DFT results

| Formula | System | Method | Remark | Initial-state O 1s core-level binding energy shift relative to the O average in the defect-free film [eV] | Defect-induced initial-state shift in the O 1s binding energy of the same atom [eV] |
|---|---|---|---|---|---|
| amorphous In-Ga-Zn oxide (In:Ga:Zn = 2:3:1) | O atom (bonded to 2 In and 2 Ga; to 1 In and 2 Ga without the defect; 2.54 Å from the defect) at interstitial H (charge -1; as H on metal; nearest metals Ga at 1.5 Å, Ga at 2.5 Å, Ga at 2.7 Å, In at 2.9 Å and In at 3.2 Å) | r²SCAN | not checked against measurements; a learned potential made the glass; usually not the lowest form at this charge; without the cell's charged background, about 0.2 eV higher per unit of positive charge; with the core hole its sign may differ | -0.13 | -0.23 |
| amorphous Ga-Zn oxide (Ga:Zn = 2:1) | O atom (bonded to 3 Ga; 2.85 Å from the defect) at interstitial H (charge -1; as H on metal; nearest metals Zn at 1.6 Å, Ga at 1.9 Å, Ga at 2.9 Å, Ga at 2.9 Å and Ga at 3.0 Å) | r²SCAN | not checked against measurements; a learned potential made the glass; usually not the lowest form at this charge; without the cell's charged background, about 0.2 eV higher per unit of positive charge; with the core hole its sign may differ | -0.17 | -0.21 |
| a-In–Ga–Zn–O with cation ratio In:Ga:Zn = 1:3:6 | O atom (neighbours Ga at 1.81 Å (which has 4 O), Zn at 1.90 Å (4 O), Zn at 1.97 Å (4 O); 2.46 Å from the defect) at an O vacancy (charge 0; the missing O was bonded to 2 Ga and 2 Zn; nearest metals Ga at 1.5 Å, Zn at 1.6 Å, Zn at 2.3 Å, Ga at 2.7 Å and Ga at 3.5 Å) | r²SCAN | not checked against measurements; a learned potential made the glass; with the core hole its sign may differ | 0.03 | 0.41 |
| amorphous In-Zn-O with In:Zn = 1:1 | O atom (bonded to 1 In and 3 Zn; 3.11 Å from the defect) at an O vacancy holding one H (charge +1; as H on metal; the missing O was bonded to 1 In and 3 Zn; nearest metals Zn at 2.0 Å, In at 2.2 Å, Zn at 2.3 Å, In at 3.0 Å and Zn at 3.1 Å) | r²SCAN | not checked against measurements; a learned potential made the glass; includes a lasting rearrangement of the glass; without the cell's charged background, about 0.2 eV higher per unit of positive charge; with the core hole its sign may differ | 0.24 | 0.06 |
| a-In–Ga–Zn–O with cation ratio In:Ga:Zn = 1:2:1 | O atom (bonded to 3 In and 1 Ga; 3.01 Å from the defect) at an O vacancy (charge 0; the missing O was bonded to 1 In, 1 Ga and 1 Zn; nearest metals Ga at 1.7 Å, In at 1.8 Å, Zn at 1.9 Å, Ga at 3.7 Å and In at 4.0 Å) | r²SCAN | not checked against measurements; a learned potential made the glass; with the core hole its sign may differ | 0.17 | 0.11 |
| amorphous Ga-Zn-O with Ga:Zn = 1:2 | O atom (bonded to 2 Ga and 1 Zn; 3.05 Å from the defect) at an O vacancy (charge +2; the missing O was bonded to 2 Ga and 1 Zn; nearest metals Zn at 2.8 Å, Ga at 2.9 Å, Ga at 3.0 Å, Zn at 3.0 Å and Ga at 3.3 Å) | r²SCAN | not checked against measurements; a learned potential made the glass; includes a lasting rearrangement of the glass; without the cell's charged background, about 0.2 eV higher per unit of positive charge; with the core hole its sign may differ | 0.49 | 0.21 |
| amorphous Ga-Zn-O with Ga:Zn = 1:1 | O atom (bonded to 2 Ga and 1 Zn; 3.73 Å from the defect) at an O vacancy (charge 0; the missing O was bonded to 2 Ga and 1 Zn; nearest metals Ga at 1.5 Å, Ga at 1.7 Å, Zn at 2.5 Å, Ga at 3.5 Å and Ga at 3.8 Å) | r²SCAN | not checked against measurements; a learned potential made the glass; with the core hole its sign may differ | 0.21 | 0.13 |
| a-In–Ga–Zn–O with cation ratio In:Ga:Zn = 5:1:3 | O atom (bonded to 1 In, 1 Ga and 2 Zn; 3.27 Å from the defect) at interstitial H (charge -1; as a hydroxyl; nearest metals Zn at 2.3 Å, In at 2.6 Å, Ga at 2.8 Å, In at 2.9 Å and Zn at 3.0 Å) | r²SCAN | not checked against measurements; a learned potential made the glass; it may ionize in a larger cell; metals trap two of the electrons, and in HSE06 such forms are almost never as stable as charge +1; without the cell's charged background, about 0.2 eV higher per unit of positive charge; with the core hole its sign may differ | 0.26 | 0.08 |
| amorphous In-Ga-O with In:Ga = 1:2 | O atom (neighbours Ga at 1.82 Å (which has 4 O), Ga at 1.83 Å (4 O), In at 2.55 Å (5 O); 2.4 Å from the defect) at interstitial H (charge -1; as H on metal; nearest metals Ga at 1.8 Å, In at 2.0 Å, In at 2.1 Å, Ga at 3.0 Å and Ga at 3.6 Å) | r²SCAN | not checked against measurements; a learned potential made the glass; usually not the lowest form at this charge; without the cell's charged background, about 0.2 eV higher per unit of positive charge; with the core hole its sign may differ | -0.57 | -0.50 |
| amorphous Ga-Zn-O with Ga:Zn = 5:1 | O atom (bonded to 4 Ga; 3.78 Å from the defect) at an O vacancy with one H 2.4 Å away (charge -1; as H on metal; the missing O was bonded to 3 Ga; the metals nearest to the vacant site are Ga at 1.5 Å, Ga at 1.7 Å, Ga at 2.1 Å, Ga at 3.1 Å and Zn at 3.4 Å) | r²SCAN | not checked against measurements; a learned potential made the glass; metals trap two of the electrons; without the cell's charged background, about 0.2 eV higher per unit of positive charge; with the core hole its sign may differ | 0.00 | -0.44 |
| amorphous In-Ga-Zn oxide (In:Ga:Zn = 1:4:1) | O atom (bonded to 3 In; 3.54 Å from the defect) at interstitial H (charge -1; as a hydroxyl; nearest metals Ga at 2.5 Å, Zn at 2.7 Å, In at 2.7 Å, Ga at 3.0 Å and In at 3.0 Å) | r²SCAN | not checked against measurements; a learned potential made the glass; it may ionize in a larger cell; metals trap two of the electrons, and in HSE06 such forms are almost never as stable as charge +1; includes a lasting rearrangement of the glass; without the cell's charged background, about 0.2 eV higher per unit of positive charge; with the core hole its sign may differ | -0.89 | -0.19 |
| amorphous In-Zn-O with In:Zn = 2:1 | O atom (bonded to 3 In and 1 Zn; 3.57 Å from the defect) at interstitial H (charge -1; as a hydroxyl; nearest metals Zn at 2.4 Å, In at 2.5 Å, Zn at 2.6 Å, In at 2.8 Å and In at 3.1 Å) | r²SCAN | not checked against measurements; a learned potential made the glass; metals trap two of the electrons, and in HSE06 such forms are almost never as stable as charge +1; includes a lasting rearrangement of the glass; without the cell's charged background, about 0.2 eV higher per unit of positive charge; with the core hole its sign may differ | -0.36 | -0.10 |
| a-In–Ga–Zn–O with cation ratio In:Ga:Zn = 2:1:3 | O atom (bonded to 2 In and 1 Ga; 3.95 Å from the defect) at interstitial H (charge +1; as a hydroxyl; nearest metals Zn at 2.4 Å, Zn at 2.5 Å, In at 2.5 Å, Ga at 2.7 Å and In at 2.7 Å) | r²SCAN | not checked against measurements; a learned potential made the glass; includes a lasting rearrangement of the glass; without the cell's charged background, about 0.2 eV higher per unit of positive charge; with the core hole its sign may differ | 0.06 | -0.07 |
| amorphous In-Ga-O with In:Ga = 1:5 | O atom (bonded to 1 In and 2 Ga; 3.68 Å from the defect) at an O vacancy (charge +2; the missing O was bonded to 3 Ga; nearest metals Ga at 2.1 Å, Ga at 2.3 Å, Ga at 2.7 Å, Ga at 2.7 Å and Ga at 3.8 Å) | r²SCAN | not checked against measurements; a learned potential made the glass; without the cell's charged background, about 0.2 eV higher per unit of positive charge; with the core hole its sign may differ | 0.25 | 0.71 |
| amorphous In-Zn-O with In:Zn = 1:3 | O atom (bonded to 2 In and 2 Zn; 2.65 Å from the defect) at an O vacancy (charge 0; the missing O was bonded to 2 In and 2 Zn; nearest metals In at 1.5 Å, In at 2.0 Å, Zn at 2.5 Å, Zn at 2.9 Å and Zn at 3.0 Å) | r²SCAN | not checked against measurements; a learned potential made the glass; includes a lasting rearrangement of the glass; with the core hole its sign may differ | 0.53 | 0.29 |
| amorphous In-Ga-O with In:Ga = 1:1 | O atom (bonded to 1 In and 2 Ga; 2.65 Å from the defect) at an O vacancy holding one H (charge +1; as H on metal; the missing O was bonded to 3 In and 1 Ga; nearest metals Ga at 1.9 Å, In at 2.3 Å, In at 2.6 Å, In at 2.7 Å and Ga at 3.6 Å) | r²SCAN | not checked against measurements; a learned potential made the glass; without the cell's charged background, about 0.2 eV higher per unit of positive charge; with the core hole its sign may differ | 0.69 | 0.29 |